Computed values

Calculations on the aqueous species Al(C6H5O7)(OH)(H2O)2⁻ (octahedral, singlet, ligand bound by 1 alcohol OH and 2 carboxyl O, protonated at coordinated alcohol O; ligand, in any protonation state: citrate) with B3LYP-D4/C-PCM with no outer waters yield a O-H bond length of the most positive H of 0.972 Å, a zero-point energy of 478.7 kJ/mol and a coordination number of Al of 6.
Calculations on aqueous [Ru(C5H8NO2)(H2O)4]²⁺ (octahedral, doublet, ligand bound by 1 amine N and 1 carboxyl O; ligand, in any protonation state: L-prolinate) with B3LYP-D4/C-PCM with no outer waters yield a O-H bond length of the most positive H of 0.974 Å, a zero-point energy of 627.5 kJ/mol and a coordination number of Ru of 6.
With B3LYP-D4/C-PCM with no outer waters, we obtain for [Cu(NCS)(H2O)3] in aqueous solution (distorted tetrahedral, singlet, ligand bound by 1 N; ligand, in any protonation state: thiocyanate) a O-H bond length of the most positive H of 0.970 Å, a zero-point energy of 211.8 kJ/mol and a coordination number of Cu of 4.
With B3LYP-D4/C-PCM with no outer waters, we obtain for [Fe(C3H4N2)(OH)(H2O)4]²⁺(aq) (octahedral, sextet, ligand bound by 1 ring N, protonated at ring N; ligand, in any protonation state: pyrazole) a O-H bond length of the most positive H of 0.973 Å, a zero-point energy of 483.7 kJ/mol and a coordination number of Fe of 6.
With B3LYP-D4/C-PCM with no outer waters, we obtain for [Ni(H2O)6]²⁺(aq) (six-coordinate octahedral, total spin 1) a O-H bond length of the most positive H of 0.972 Å, a zero-point energy of 390.5 kJ/mol, a harmonic wavenumber of the symmetric stretch of the bonds to Ni of 361 cm-1 and a coordination number of Ni of 6.
Calculations on aqueous [Ga(C2H3N3)(OH)(H2O)4]²⁺ (octahedral, singlet, ligand bound by 1 ring N, protonated at ring N; ligand, in any protonation state: 1,2,4-triazole) with B3LYP-D4/C-PCM with no outer waters yield a O-H bond length of the most positive H of 0.973 Å, a zero-point energy of 463.5 kJ/mol and a coordination number of Ga of 6.
Calculations on [Ru(C2F3O2)(H2O)5]²⁺(aq) (octahedral, doublet, ligand bound by 1 carboxyl O; ligand, in any protonation state: trifluoroacetate) with B3LYP-D4/C-PCM with no outer waters yield a O-H bond length of the most positive H of 0.974 Å, a zero-point energy of 413.4 kJ/mol and a coordination number of Ru of 6.
With B3LYP-D4/C-PCM with no outer waters, we obtain for the aqueous species AuBr2(H2O)2⁺ (square planar, spin multiplicity 1) a O-H bond length of the most positive H of 0.978 Å, a zero-point energy of 139.5 kJ/mol and a coordination number of Au of 4.
Calculations on aqueous [RuF2(OH)3(H2O)]²⁻ (octahedral, doublet) with B3LYP-D4/C-PCM with no outer waters yield a O-H bond length of the most positive H of 0.972 Å, a zero-point energy of 173.6 kJ/mol and a coordination number of Ru of 6.
With B3LYP-D4/C-PCM with no outer waters, we obtain for aqueous [TiO(HPO4)(H2O)4] (distorted octahedral, singlet, ligand bound by 1 phosphoryl O, protonated at phosphoryl O; ligand, in any protonation state: phosphate) a O-H bond length of the most positive H of 0.971 Å, a zero-point energy of 342.1 kJ/mol and a coordination number of Ti of 6.
With B3LYP-D4/C-PCM with no outer waters, we obtain for aqueous [Ni(H2PO4)(H2O)5]⁺ (octahedral, triplet, ligand bound by 1 phosphoryl O, protonated at phosphoryl O ×2; ligand, in any protonation state: phosphate) a O-H bond length of the most positive H of 0.973 Å, a zero-point energy of 429.5 kJ/mol and a coordination number of Ni of 6.
Calculations on [Ni(H2PO4)2(H2O)4] in aqueous solution (octahedral, triplet, ligand bound by 2 phosphoryl O, protonated at phosphoryl O ×4; ligand, in any protonation state: phosphate) with B3LYP-D4/C-PCM with no outer waters yield a O-H bond length of the most positive H of 0.973 Å, a zero-point energy of 469.6 kJ/mol and a coordination number of Ni of 6.
With B3LYP-D4/C-PCM with no outer waters, we obtain for aqueous [Rh(OH)3(H2O)3] (octahedral, singlet) a O-H bond length of the most positive H of 0.972 Å, a zero-point energy of 302.2 kJ/mol and a coordination number of Rh of 6.
With B3LYP-D4/C-PCM with no outer waters, we obtain for [Al(C2F3O2)(H2O)5]²⁺(aq) (octahedral, singlet, ligand bound by 1 carboxyl O; ligand, in any protonation state: trifluoroacetate) a O-H bond length of the most positive H of 0.972 Å, a zero-point energy of 408.6 kJ/mol and a coordination number of Al of 6.
With B3LYP-D4/C-PCM with no outer waters, we obtain for the aqueous species VO2(H3PO4)(H2O)3⁺ (distorted octahedral, singlet, ligand bound by 1 phosphoryl O, protonated at phosphoryl O ×3; ligand, in any protonation state: phosphate) a O-H bond length of the most positive H of 0.976 Å, a zero-point energy of 347.7 kJ/mol and a coordination number of V of 6.
With B3LYP-D4/C-PCM with no outer waters, we obtain for [Sc(NH2OH)(H2O)6]3+ in water (capped octahedral, singlet, ligand bound by 1 O on N, protonated at amine N; ligand, in any protonation state: hydroxylamine) a O-H bond length of the most positive H of 0.971 Å, a zero-point energy of 507.3 kJ/mol and a coordination number of Sc of 7.
With B3LYP-D4/C-PCM with no outer waters, we obtain for aqueous [Co(OH)3(H2O)3] (octahedral, singlet) a O-H bond length of the most positive H of 0.972 Å, a zero-point energy of 304.0 kJ/mol and a coordination number of Co of 6.
Calculations on the aqueous species ZrF(OH)4(H2O)⁻ (distorted octahedral singlet complex) with B3LYP-D4/C-PCM with no outer waters yield a O-H bond length of the most positive H of 0.971 Å, a zero-point energy of 192.1 kJ/mol and a coordination number of Zr of 6.
Calculations on [HfCl2(OH)2(H2O)2] in aqueous solution (distorted octahedral singlet complex) with B3LYP-D4/C-PCM with no outer waters yield a O-H bond length of the most positive H of 0.972 Å, a zero-point energy of 193.4 kJ/mol and a coordination number of Hf of 6.
Calculations on the aqueous species Ru(HPO4)(H2O)5⁺ (octahedral, doublet, ligand bound by 1 phosphoryl O, protonated at phosphoryl O; ligand, in any protonation state: phosphate) with B3LYP-D4/C-PCM with no outer waters yield a O-H bond length of the most positive H of 0.974 Å, a zero-point energy of 409.5 kJ/mol and a coordination number of Ru of 6.
Calculations on the aqueous species RuF(OH)4(H2O)⁻ (six-coordinate octahedral, total spin 1) with B3LYP-D4/C-PCM with no outer waters yield a O-H bond length of the most positive H of 0.973 Å, a zero-point energy of 211.3 kJ/mol and a coordination number of Ru of 6.
Calculations on the aqueous species Ru(C6H4N3)(H2O)5⁺ (octahedral, singlet, ligand bound by 1 ring N; ligand, in any protonation state: benzotriazole) with B3LYP-D4/C-PCM with no outer waters yield a O-H bond length of the most positive H of 0.972 Å, a zero-point energy of 585.0 kJ/mol and a coordination number of Ru of 6.
Calculations on the aqueous species Ru(C3H2O4)2(H2O)2⁻ (octahedral, doublet, ligand bound by 4 carboxyl O; ligand, in any protonation state: malonate) with B3LYP-D4/C-PCM with no outer waters yield a O-H bond length of the most positive H of 0.973 Å, a zero-point energy of 423.2 kJ/mol and a coordination number of Ru of 6.
With B3LYP-D4/C-PCM with no outer waters, we obtain for the aqueous species TeO2(OH)⁻ (three-coordinate pyramidal, singlet) a O-H bond length of the most positive H of 0.975 Å, a zero-point energy of 44.0 kJ/mol and a coordination number of Te of 3.
With B3LYP-D4/C-PCM with no outer waters, we obtain for [Ni(H2O)6]3+ in water (oct., spin mult. 2) a O-H bond length of the most positive H of 0.979 Å, a zero-point energy of 407.7 kJ/mol and a coordination number of Ni of 6.
Calculations on [Ni(C4H5NO4)(H2O)3] in aqueous solution (octahedral, triplet, ligand bound by 1 amine N and 2 carboxyl O; ligand, in any protonation state: L-aspartate) with B3LYP-D4/C-PCM with no outer waters yield a O-H bond length of the most positive H of 0.971 Å, a zero-point energy of 459.3 kJ/mol and a coordination number of Ni of 6.
Calculations on [Pd(C3H4N2)(H2O)3]²⁺(aq) (square planar, singlet, ligand bound by 1 ring N, protonated at ring N; ligand, in any protonation state: pyrazole) with B3LYP-D4/C-PCM with no outer waters yield a O-H bond length of the most positive H of 0.976 Å, a zero-point energy of 396.3 kJ/mol and a coordination number of Pd of 4.
Calculations on aqueous [In(C3H11N2)(OH)(H2O)4]³⁺ (octahedral, singlet, ligand bound by 1 amine N, protonated at amine N; ligand, in any protonation state: 1,3-diaminopropane) with B3LYP-D4/C-PCM with no outer waters yield a O-H bond length of the most positive H of 0.973 Å, a zero-point energy of 706.6 kJ/mol and a coordination number of In of 6.
With B3LYP-D4/C-PCM with no outer waters, we obtain for aqueous [Pd(OH)4]²⁻ (square planar, singlet) a O-H bond length of the most positive H of 0.968 Å, a zero-point energy of 130.3 kJ/mol, a harmonic wavenumber of the symmetric stretch of the bonds to Pd of 468 cm-1 and a coordination number of Pd of 4.
Calculations on [PdCl3(OH)]²⁻ dissolved in water (square planar, spin multiplicity 1) with B3LYP-D4/C-PCM with no outer waters yield a O-H bond length of the most positive H of 0.970 Å, a zero-point energy of 41.9 kJ/mol and a coordination number of Pd of 4.
Calculations on [MoO2(C6H4NO2)(OH)(H2O)] in aqueous solution (distorted octahedral, singlet, ligand bound by 1 carboxyl O and 1 ring N; ligand, in any protonation state: picolinate) with B3LYP-D4/C-PCM with no outer waters yield a O-H bond length of the most positive H of 0.971 Å, a zero-point energy of 362.5 kJ/mol and a coordination number of Mo of 6.
Calculations on [TiCl2(H2O)4]²⁺(aq) (singlet state, octahedral geometry) with B3LYP-D4/C-PCM with no outer waters yield a O-H bond length of the most positive H of 0.975 Å, a zero-point energy of 268.5 kJ/mol and a coordination number of Ti of 6.